DFT results

Crystal  System  Theory  Remark  Result
hydroxylated (001) surface of anatase TiO2 with 4.7 terminal OH groups per nm²  Ti atom (in ClHOTi; bonded to O and Cl, and to 2 O of the surface) of the adsorbed product of the step (O)2TiCl2* + H2O → (O)2TiCl(OH)* + HCl (earlier: TiCl4 binds at O-H and loses Cl as HCl, then the grafted group loses Cl as HCl to another O-H), areal coverage of 0.78 per square nanometer  r2SCAN ΔSCF on r2SCAN+rVV10 geometries  its lab check passed, but had no case like this; the real surface's full reconstruction is left out; the product may have lower forms; less sure for a transition metal in a compound  E_B(Ti 2p3/2) − E_B(substrate Ti 2p3/2) -0.46 eV; Ti 2p3/2 core-level shift excluding final-state screening, relative to the same line of the substrate -1.05 eV; Ti 2p3/2 final-state shift vs. the substrate line 0.59 eV
gallium zinc oxide (amorphous, 1 Ga per 5 Zn)  Zn atom (bonded to 4 O; 3.00 Å from the defect) at an O vacancy (charge 0; the missing O was bonded to 2 Ga and 1 Zn; nearest metals Ga at 1.6 Å, Ga at 1.8 Å, Zn at 2.5 Å, Zn at 3.0 Å and Zn at 3.4 Å)  LAK on r2SCAN geometries  such values missed their lab check; a learned potential made the glass  ⁶⁷Zn quadrupolar coupling constant C_Q -6.6 MHz
clean Pt(111)  ordered monolayer of the phosphonic acid C11H26NO3P (R-PO(OH)2 → RPO3H* + ½ H2, R = 11-aminoundecyl), 5 × 10¹⁴ molecules/cm², 1 per cell  r2SCAN+rVV10 on rev-vdW-DF2 geometries  not checked against measurements  work function of the bare surface 5.84 eV
O vacancy with Mg in place of Hf beside it near the interface of amorphous HfO2 on amorphous SiO2  at a depth of 1.2 Å in amorphous HfO2 from interface 1  HSE06 hybrid DFT  one site in one model; a nearby site is lower; a lower state of another sort isn't counted; a lower structure may be missing; a hybrid's energy for a metal is a doubtful reference; not checked against measurements  passivation reaction energy (negative if exothermic) exchanging atoms with hcp Mg and hcp Hf (Fermi level at mid-gap of amorphous HfO2) 1.90 eV